{"compound": "BaZn2Ga2", "space_group": "I4/mmm", "method": "DFT-r2SCAN", "mean Bader charge (Ba) [e]": 1.21, "mean Bader charge (Zn) [e]": -0.14, "mean Bader charge (Ga) [e]": -0.46}